Computed values

We ran HSE06 on r²SCAN geometries on an O atom (bonded to 2 In and 1 Ga; 3.23 Å from the defect) at an O vacancy holding one H (charge +1; as H on metal; the missing O was bonded to 2 In and 1 Ga; nearest metals Ga at 1.7 Å, In at 2.2 Å, In at 2.3 Å, Zn at 2.7 Å and Zn at 3.5 Å) in a-In–Ga–Zn–O with cation ratio In:Ga:Zn = 4:2:3 (remark: such values missed their lab check; a learned potential made the glass) and found that its ¹⁷O NMR quadrupolar coupling parameter C_Q is 5.68 MHz.
When Ti5Si3 (amorphous) (melt-quenched, static structure) is calculated with r²SCAN + Kubo-Greenwood on PBEsol geometries (remark: this method missed its lab check on glasses; a learned potential made the glass), the zero-temperature resistivity is 208 μΩ cm.
When the reaction CH2NH2* → CHNH2* + H* on Co/Si-terminated CoSi2(110) is calculated with r²SCAN+rVV10//rev-vdW-DF2 (remark: the same calculation in rev-vdW-DF2 missed its lab check), the transition-state energy relative to the adsorbed reactant is 1.04 eV.
When LuRh3B2 (P6/mmm) (r2SCAN-relaxed structure) is calculated with LAK + Boltzmann transport with a constant mean free path (remark: the same calculation in r2SCAN missed its lab check; may not be converged; so anisotropic that a polycrystal's value can lie far from the mean), the nH(295 K) from the magnitude of the mean Hall coefficient is 3.10 ×10²² cm⁻³ and the Hall mobility per nanometre of carrier mean free path (T = 295 K) is 1.60 cm²/Vs.
When pyridine adsorbed on amorphous SiO2 with 4.1 F per nm² (molecular adsorption, coverage 0.69 nm⁻²) is calculated with HSE06-D3//r²SCAN+rVV10 (remark: not checked against measurements; one small patch, and a learned potential made the glass; the surface is metastable, as it has a lower form), the adsorption energy, negative when adsorption is favourable is -0.67 eV.
We ran PBEsol + Landauer transport on P on the Ni site at the (011) twin boundary in MnP-type NiSi (with 1.51 solute atoms per square nanometre) (remark: the same calculation in r2SCAN missed its lab check on pure metals' clean boundaries; may not be converged) and found that its excess specific resistance relative to the clean boundary is 0.030 fΩ m², its RA is 1.81 fΩ m², its electron reflection coefficient R (mean) is 50.8 % and its area-normalized Landauer conductance is 0.2804 ×10¹⁵ S/m².
We ran RPBE//rev-vdW-DF2 on surface-bound BH on the (111) facet of molybdenum (1.2 nm² of surface per periodic cell) (remark: at best metastable in rev-vdW-DF2; a forced packing, past saturation) and found that its average formation energy per adsorbate with respect to BH3 and H2 gases, 23.3 adsorbates/nm² is -1.03 eV.
When an O atom (bonded to 2 In and 2 Zn; 3.92 Å from the defect) at interstitial H (charge -1; as H on metal; nearest metals Zn at 1.7 Å, Zn at 1.7 Å, Zn at 1.8 Å, In at 2.9 Å and Zn at 3.3 Å) in a-In–Ga–Zn–O with cation ratio In:Ga:Zn = 5:1:6 is calculated with r2SCAN meta-GGA (remark: such values missed their lab check; a learned potential made the glass; usually not the lowest form at this charge; includes a lasting rearrangement of the glass), the ¹⁷O NMR quadrupolar coupling parameter C_Q is -2.50 MHz and the electric field gradient asymmetry parameter is 0.13.
We ran r²SCAN + SOC + Boltzmann transport with a constant mean free path on SrNi2Sb2 (I4/mmm) (r2SCAN structure) (remark: the same calculation in r2SCAN missed its lab check) and found that its nH(295 K) from the magnitude of the mean Hall coefficient is 4.58 ×10²² cm⁻³ and its Hall mobility per nanometre of carrier mean free path (T = 295 K) is 0.935 cm²/Vs.
When B-substituted wurtzite Al0.67Sc0.33N (16.7% cation-site substitution) (fully relaxed, one Al24Sc16B8N48 SQS, uniform switching through the layered hexagonal (P6_3/mmc) structure) is calculated with r²SCAN+rVV10 (remark: not checked against measurements), the ferroelectric switching barrier is 191.8 meV per formula unit and the ΔE between final and initial polarization states, E_final − E_initial, with dopants kept on their original sites is 30.8 meV per formula unit.
We ran r²SCAN-D4//PBE0-D3(BJ) on the gas-phase reaction SiH3OH → SiHOH + H2 (remark: the same calculation in ωB97M-V missed its lab check on main-group barriers) and found that its enthalpy barrier at 298 K for one step is 250.4 kJ mol⁻¹.
When a Ga atom (bonded to 5 O; 2.60 Å from the defect) at interstitial H (charge +1; as a hydroxyl; nearest metals Ga at 2.4 Å, Ga at 2.5 Å, Ga at 2.6 Å, Ga at 2.6 Å and In at 2.7 Å) in a-In–Ga–Zn–O with cation ratio In:Ga:Zn = 1:4:1 is calculated with r2SCAN meta-GGA (remark: such values missed their lab check; a learned potential made the glass), the gallium-71 quadrupolar coupling C_Q is 7.5 MHz and the electric field gradient asymmetry parameter is 0.41.
We ran RPBE//rev-vdW-DF2 on molybdenum diiodide (Cmce) (remark: not checked against measurements) and found that its formation energy from the elements (from solid Mo and I₂ gas) is -0.39 eV atom⁻¹.
We ran GGA-PBEsol on S substituting for Mo at the coincidence interface of tetragonal MoSi2(110) with β-Si3N4(0001) (one solute atom per 0.53 nm², matched at 3:1 surface cells, rotated by 29.9°, Si3N4 strained by 3.1% and 2.8%) (remark: the same calculation in r2SCAN missed its lab check; an idealized interface, with no sites tried inside the Si3N4; the fracture surfaces are metastable) and found that its Rice-Wang ΔW_sep per solute, solute retained on the cleaved MoSi2 surface (< 0 embrittling) is -1.49 eV.
We ran B2GP-PLYP-D3(BJ)//ωB97X-D3(BJ) on the gas-phase electron–CHF2Br collision process yielding the CHFBr⁺ fragment ion, a neutral F atom and 2 free electrons (remark: this method's mean absolute error is over its lab check's limit) and found that its 0 K thermochemical limit for the reaction is 13.22 eV.
When the gas-phase reaction MoCl5 + Si(O)(OSiH3)2 → Mo(OSiCl(OSiH3)2)Cl4 (second reactant: a molecular model of a silanone, which is an Si=O; surface modeled: silica) is calculated with ωB97X-D3(BJ), the separation in the product of the molybdenum and chlorine atoms whose bond was cleaved is 4.67 angstrom, the Mo–Cl Mayer bond order in the product (broken bond) is 0.00, the interatomic distance R(Mo-O) of the newly created bond in the product is 1.77 angstrom, the Mayer bond order of the product's new molybdenum–oxygen bond is 1.13, the interatomic distance R(Si-Cl) of the newly created bond in the product is 2.01 angstrom and the Mayer bond order of the product's new silicon–chlorine bond is 1.30.
We ran rev-vdW-DF2 on an interstitial Si atom in the subsurface layers of the Al/Sc-terminated Al3Sc(111) slab (Si coverage of 1.1 atoms/nm², most favorable site at most 2.15 Å beneath the surface) (remark: this method missed its lab check on pure metals; metastable, as a structure with a displaced host atom lies lower) and found that its absorption energy (Si taken from solid Si, negative if exothermic) is 0.55 eV and its relative energy vs. surface Si is 0.79 eV.
We ran PBE0-D3(BJ)//ωB97X-D3(BJ) on the gas-phase dissociative ionization e⁻ + SnI → Sn + I⁺ + 2 e⁻ (remark: not checked against measurements; an atom's spin-orbit lowering may be too small) and found that its 0 K thermochemical limit for the reaction is 13.20 eV.
When solid Hf2(NMe2)8 (molecular crystal, sp. gr. C2/c, Z(primitive) = 2) is calculated with r²SCAN-D4//rev-vdW-DF2 (remark: the same calculation in rev-vdW-DF2 missed its lab check on differences between like compounds; melting and decomposition are ignored; this method overstates metal-organics' vapor pressures, on average over tenfold; a very soft mode may overstate the entropy and pressure), the log10 vapour pressure (Pa) at -50 °C is -0.9, the log10 vapour pressure (Pa) at 0 °C is 3.0, the log10 vapour pressure (Pa) at 25 °C is 4.4, the log10 vapour pressure (Pa) at 50 °C is 5.7 and the solid–vapour equilibrium temperature at 1 Torr is 260 K.
We ran RPBE on W at the (20-21)[1-210] symmetric tilt grain boundary in hcp Ru (one solute atom per 0.72 nm²) (remark: the same calculation in r2SCAN missed its lab check) and found that its min E_seg vs. substitutional solute in bulk Ru (E_seg < 0: segregation favored) is -0.19 eV.
When ZrO2:Sr,Mo (6.25 and 6.25 cat%, respectively) in the monoclinic P21/c phase (cell and ions relaxed to zero stress, single Zr28Sr2Mo2O64 SQS cell) is calculated with r2SCAN meta-GGA, the εr^S (static, mean) is 23.5, the minimum principal value of the static relative permittivity tensor at fixed strain is 18.5, the intermediate principal static κ at fixed strain is 24.5 and the largest principal low-frequency dielectric constant, clamped (fixed strain) is 27.4.
We ran HSE06 hybrid DFT on Mo at an interstitial site in zinc selenide and found that its nearest-neighbour distance dNN of Mo (neighbour: Se), charge +3 is 2.73 angstrom, its nearest-neighbour distance dNN of Mo (neighbour: Zn), charge +2 is 2.62 angstrom, its nearest-neighbour distance dNN of Mo (neighbour: Zn), charge +1 is 2.59 angstrom and its nearest-neighbour distance dNN of Mo (neighbour: Zn), charge 0 is 2.58 angstrom.
We ran PBEsol on HSE06 geometries on N at an interstitial site in zinc oxide (charge +1, spin 1, about Cs symmetry, nucleus: Zn with 3 O at 1.92 to 1.93 Å and 1 N at 2.07 Å, 2.07 Å from the atom with the most spin, mean of 2 alike) (remark: the isotropic part lacks core polarization) and found that its isotropic hyperfine coupling constant of ⁶⁷Zn is 6.04 MHz and its axial component (A∥ − A_iso)/2 of the ⁶⁷Zn hyperfine tensor is 4.11 MHz.
We ran scalar-relativistic Hartree-Fock on an isolated neutral Mn–Cu atom pair (lowest-lying state found, central collision (b = 0), energy in the centre-of-mass frame) (remark: not checked against measurements) and found that its distance of closest approach r0 at E = 1000 eV is 0.523 angstrom and its distance of closest approach r0 at E = 3000 eV is 0.3699 angstrom.
When gaseous AlH2(NH2) (name: amidodihydridoaluminium) is calculated with PBE0-D3(BJ)//ωB97X-D3(BJ) (remark: not checked against measurements; the ion is at best metastable), the EA (adiabatic) is -0.05 eV and the anion vertical detachment energy is 0.57 eV.
When gaseous SiMe2(iBu) (name: isobutyldimethylsilicon) is calculated with ωB97X-D3(BJ), the shortest distance from the central silicon atom to a ligand carbon atom is 1.882 angstrom, the largest Si–C separation between centre and ligand is 1.888 angstrom, the minimum C-Si-C angle is 109 deg and the widest angle at silicon between two Si–C bonds is 110 deg.
When gas-phase dissociative attachment (e + SnH2(NH2)2 → NH2 + SnH2(NH2)⁻) is calculated with B2GP-PLYP-D3(BJ)//ωB97X-D3(BJ) (remark: not checked against measurements), the 0 K thermochemical limit for the reaction is 1.36 eV.
When the gas-phase dissociative electron attachment e⁻ + SiF3(OCH2CF3) → SiF3⁻ + OCH2CF3 is calculated with ωB97M-V//ωB97X-D3(BJ) (remark: not checked against measurements), the 0 K thermochemical limit for the reaction is 2.85 eV.
When a Pca2_1 Hf0.5Zr0.5O2(001) ferroelectric capacitor with RuAl(110) top and bottom electrodes in short circuit (6-cation-layer film, cation-ordered, RuAl electrodes (CsCl structure) strained to the film's lattice, monodomain, sharp interfaces, polarization referenced to the cubic fluorite phase) is calculated with RPBE on r²SCAN+rVV10 geometries (remark: not checked against measurements; the film is so thin that its interfaces distort its middle), the E⊥ in the film (normal to the film plane, negative if opposing P) is -0.6 MV/cm.
We ran BEEF-vdW on rescaled rev-vdW-DF2 geometries on O substituting for one Ir atom 4.6 Å beneath the stepped Ir(211) surface (relaxed O position: off-site) (remark: the same calculation in rev-vdW-DF2 missed its lab check on pure metals) and found that its E_sub (O from H2O(g) − H2(g), Ir to Ir(s)) is 4.20 eV.
When a Sb substitutional next to a Si interstitial in silicon (charge 0, spin 1/2, about Cs symmetry, nucleus: Si with 4 Si at 2.29 to 2.44 Å, part of the defect, 3.05 Å from the atom with the most spin) is calculated with PBEsol on HSE06 geometries, the ∫(ρ↑ − ρ↓) dV over the atom's Voronoi cell is 0.051 electrons.
We ran r²SCAN with HSE06 band edges on a Sb-on-Ba substitution in tetragonal barium titanate (remark: the perfect host is probably unstable at 0 K; a further charge may be stable) and found that its upper limit of the stable charge-state range is 3 e and its minimum stable charge q_min is 1 e.